We ran r2SCAN on rhombohedral Sc-Ir-Ag compound Sc4Ir2Ag (space group #166) and found that its field gradient Vzz (Ir) is 3.99 ×10²¹ V/m², its field gradient's asymmetry (Ir) is 0.00, its quadrupole coupling size (Ir) is 78.7 MHz and its highest NQR line (Ir) is 39.3 MHz.

We ran r2SCAN on monoclinic Ba-Pt-Au-In compound Ba8PtAu2In (space group #10) and found that its field gradient Vzz (Pt) is -10.3 ×10²¹ V/m², its field gradient's asymmetry (Pt) is 0.18, its field gradient Vzz (Au) is 3.15 ×10²¹ V/m², its field gradient's asymmetry (Au) is 0.53, its quadrupole coupling size (Au) is 41.6 MHz and its highest NQR line (Au) is 21.8 MHz.

We ran r2SCAN with HSE06 band edges on B at the Mg position (B_Mg) in rock-salt MgO and found that its transition level below conduction band (0/-1) is 0.24 eV.

When double perovskite La2CoFeO6 (space group P21/c) is calculated with r2SCAN+U shifted to the HSE06 gap, the refractive index at 589 nm (perpendicular to the ab plane) is 2.46, the refractive index at 589 nm (along b) is 2.46 and the refractive index at 589 nm (along a) is 2.49.

We ran r2SCAN+U on cubic Eu-Cu compound EuCu (space group #221) and found that its spin wave stiffness is 103 meV Å² and its exchange stiffness is 6.7 pJ/m.

We ran r2SCAN+SOC on orthorhombic Sc-Zr-Fe compound Sc2ZrFe (space group #44) and found that its orbital moments (spins along c, Zr) is -0.010 μB, its orbital moments (spins along c, Fe) is 0.042 μB and its orbital moments (spins along a, Fe) is 0.033 μB.

We ran r2SCAN on orthorhombic Y-Au-Ga compound YAuGa2 (space group #63) and found that its field gradient Vzz (Au) is -5.66 ×10²¹ V/m², its field gradient's asymmetry (Au) is 0.90, its quadrupole coupling size (Au) is 74.8 MHz and its highest NQR line (Au) is 42.1 MHz.

We ran r2SCAN+rVV10 on monolayer MoSSe (S side down) on Ag(100) and found that its change of vacuum level on adding the sheet is -0.216 eV.

When monoclinic CoZr2S4 (cobalt zirconium sulfide) (space group #8) is calculated with r2SCAN, the Curie Weiss temperature is 207 K.

When rhombohedral Hf3VTe8 (hafnium vanadium telluride) (space group #166) is calculated with r2SCAN+SOC, the magnetic anisotropy constant is 0.23 MJ/m³ and the magnetic anisotropy energy is 0.53 meV per magnetic atom.

When NaHg2OsO4 (space group I-4m2) is calculated with r2SCAN+rVV10, the field gradient Vzz (Os) is 21.0 ×10²¹ V/m² and the field gradient's asymmetry (Os) is 0.00.

We ran r2SCAN+SOC on electrons as charge carriers in orthorhombic TaPtTe5 (tantalum platinum telluride) (space group #63) (remark: The undoped crystal's own electrons and holes change the coefficient by 10 μV/K or more up to 10²⁰ per cm³ at 300 K, up to 10²⁰ at 600 K and up to 10²¹ at 900 K, and the second set's often at heavier doping and lower temperature too. Those values, of which some even have their sign reversed, hang on the overlap, and on giving electrons and holes the same relaxation time. r2SCAN can close a real gap) and found that its Seebeck coefficient at 300 K (doping 1e+18 per cm³) is 3 μV/K, its Seebeck coefficient at 300 K (doping 1e+19 per cm³) is 3 μV/K and its Seebeck coefficient at 300 K (doping 1e+20 per cm³) is 3 μV/K.

When tetragonal Sr2Pd4AuAs3 (strontium palladium gold arsenide) (space group #115) is calculated with r2SCAN, the field gradient Vzz (Au) is 10.6 ×10²¹ V/m² and the field gradient's asymmetry (Au) is 0.00.

We ran r2SCAN on a neutral vacancy on the vanadium sublattice (v_V) in monoclinic NiV2S4 (nickel vanadium sulfide) (space group #12) (V-rich conditions) (remark: ends as Ni on V's site, 4.4 Å from a vacancy of Ni) and found that its defect formation energy is 3.1 eV.

We ran r2SCAN on monoclinic VZnO3F (space group #11) and found that its rms displacement at 298 K (Zn, a) is 0.118 Å, its rms displacement at 298 K (Zn, b) is 0.097 Å, its rms displacement at 298 K (Zn, c) is 0.075 Å, its rms displacement at 298 K (V, a) is 0.069 Å, its rms displacement at 298 K (V, b) is 0.060 Å and its rms displacement at 298 K (V, c) is 0.070 Å.

We ran r2SCAN with HSE06 band edges on a N antisite on the F site (N_F) in rhombohedral ThNF (space group #166) (growth conditions giving the lowest defect formation energy) and found that its formation energy with Fermi level at valence band top (charge -2) is 3.71 eV.